{"compound": "ordered AlTe0.5Se0.25S0.25", "space_group": "No. 160", "method": "DFT-LDA", "calculated lowest direct band-gap energy E_dir [eV]": 1.222}
{"compound": "PbCdF4", "space_group": "No. 123", "method": "HSE", "remark": "doubtful: it includes the strain energy of another functional's geometry", "ΔHf [eV/atom]": -2.35}
{"compound": "ordered Hf0.25Zr0.25Ti0.5O2", "space_group": "No. 89", "method": "r²SCAN", "average volume per atom [Å³/atom]": 10.4}
{"compound": "tetragonal CHN", "space_group": "No. 107", "system": "pressure: 1 GPa", "method": "MGGAC", "me* [m₀]": 0.97}